Crystal & Space group & Method & Log moment slope with log volume & Hydrostatic bulk modulus [GPa] \\
\hline
VCr$_{2}$ & Cmcm & r²SCAN & 2.93 & 115 \\
AgCuCo2F8 & Cmmm & r2SCAN+U & 0.11 & 105 \\
MnTi$_{2}$F$_{9}$ & C2/m & r2SCAN+U & 0.03 & 89.9 \\
monoclinic Fe$_{4}$Al$_{13}$ & - & r²SCAN & 6.38 & 127 \\
Rh$_{8}$Al & I4/mmm & r²SCAN & 4.34 & 258 \\
Sc$_{8}$Te & I4/mmm & r²SCAN & 0.87 & 57.7 \\
Mn2AlB2 & P4/mbm & r²SCAN & 3.34 & 241 \\
ScCoNiSi$_{2}$ & I$\bar{4}$m2 & r²SCAN & 1.88 & 152 \\
Y$_{5}$Pt$_{2}$O$_{12}$ & C2/m & r²SCAN & 0.06 & 161 \\
V$_{2}$Au & C2/m & r²SCAN & 5.68 & 153 \\
Ba$_{6}$Rh$_{2}$Pt & P$\bar{3}$1m & r²SCAN & -0.27 & 24.0 \\
Co$_{2}$RhAl$_{3}$ & P4/mmm & r²SCAN & 2.93 & 192 \\
Co6CuP4 & P-6m2 & r²SCAN & 3.58 & 225 \\
Ni$_{3}$Cu & Pmm2 & r²SCAN & 0.94 & 201 \\
CrNiPt$_{3}$ & Cmcm & r²SCAN & 1.16 & 224 \\
Sc$_{5}$TiIn$_{2}$ & Amm2 & r²SCAN & 0.13 & 71.4 \\
Au$_4$CeSi$_2$ & Cmmm & r²SCAN & 0.58 & 115 \\
Sc5Co & C2/m & r²SCAN & 1.11 & 60.1 \\
Sc$_{5}$Ga & Cmmm & r²SCAN & 0.88 & 62.7 \\
LaYAlSi & Amm2 & r²SCAN & 2.17 & 65.9 \\
Ba3Sr2Cu & C2/m & r²SCAN & 1.81 & 10.9 \\
Co$_{2}$RuZnC & P4/mmm & r²SCAN & 1.81 & 213 \\
Eu$_{2}$Mo$_{2}$O$_{7}$ & R$\bar{3}$m & r2SCAN+U & 0.09 & 181 \\
Hf6FeGa2 & P-62m & r²SCAN & 5.33 & 118 \\